First-principles data

PBEsol gives a Zn_{W} center in tetragonal tungsten trioxide in No. 130 (1 of 8 replaced) (remark: doubtful: the cell isn't fully relaxed) an energy of substitution of 11.0 eV.